First-principles data

rhombohedral Sc2In2Ga3N7 (No. 160) / optPBE-vdW / conduction-band effective mass: 0.28 mₑ
hexagonal WSTe (No. 187) / HSE06+D3(BJ) / computed lowest direct bandgap: 0.533 eV
LaAlF6 (Fm-3m) / HSE06 / atomic volume: 17.7 Å^3/atom
AuZn2Al6 (P-62m) / OFR2 / atomic volume: 16.3 Å^3/atom
tetragonal Cs2KOI (No. 123) / MACE-MPA-0 (machine-learned potential) / atomic volume: 38.7 Å^3/atom
InSnP (F-43m) / HSE06 (remark: doubtful; without LO-TO splitting) / highest Γ-point phonon frequency: 92 cm⁻¹
triclinic WTiZrSnS8 (No. 2) / HSEsol / D(E) averaged from about 0.4 eV below to about 0.4 eV above EF: 0.253 states/eV per atom
gamma-TiCu (No. 129), biaxial ε∥ = -3%, (110) plane / r2SCAN / unit-cell parameter a: 3.086 Å / lattice parameter c: 5.686 Å / mass per unit volume: 6.840 g cm⁻³ / nearest-neighbor distance averaged over all atoms: 2.505 Å / minimum distance from Cu to its nearest neighbors: 2.470 Å / largest Cu–ligand distance in the first coordination shell: 2.642 Å; vs experiment: unstrained TiCu (amorphous): density 6.25 g/cm³; unstrained TiCu (γ, B11, P4/nmm): a = 3.12, c = 5.9 Å